r²SCAN gives orthorhombic WMnIr2 (Pmma) a B_0 of 259 GPa.
r²SCAN predicts that cubic strontium titanate (Pm-3m) has a theoretical density of 5.11 g/cm^3 and an atomization energy per atom of 6.45 eV per atom. When it is measured, the density is 5.13 g/cm³ (synthetic).
r²SCAN predicts that monoclinic Pr2CuGe6H4 (C2/m) (remark: 4f moments left out) has a magnetization M of 0.00 μB/atom.
r2SCAN+rVV10 predicts that orthorhombic strontium nickelate (Pnma) has a theoretical density of 5.45 g/cm^3, an energy relative to the most stable decomposition products of -79 meV per atom and an atomization energy per atom of 5.07 eV per atom.
r²SCAN gives orthorhombic CaOsSi2 (Cmcm) a B_0 of 86 GPa.
r2SCAN+rVV10 gives the monoclinic CdAl2SiP4(110) surface (Pc) a specific surface energy of 0.93 J/m².
r²SCAN gives monoclinic Ca3SiF10 (C2/m) a theoretical density of 2.70 g/cm^3 and an atomization energy per atom of 5.25 eV per atom.
r²SCAN predicts that RaLa24As23 (I422) has a computed band gap E_g of 0.00 eV.
r2SCAN+rVV10 predicts that orthorhombic KGaTa3WTe4 (Immm) has a magnetization M of 0.00 μB/atom.
r²SCAN predicts that triclinic Cr2SnF8 (P-1) has an average surface energy γ_avg of the Wulff particle of 0.44 J/m², a Wulff area fraction of the main facet family of 53 %, a flatness of the equilibrium crystal shape of 2.12, a crystal elongation from the Wulff construction of 1.18 and an E_form (5 nm NP) of -2.850 eV per atom.
r²SCAN gives tetragonal Pt5Cu3P2 (I4/mmm) a formation enthalpy of -0.23 eV per atom.
the study of adsorption in HSE06 (starting from r2SCAN+rVV10's structures) gives the (100) surface of CsBa2Pu2O6F (Cmcm) (slab: large) an energy of adsorption of CO from the Heyd–Scuseria–Ernzerhof (HSE06) functional of -0.21 eV.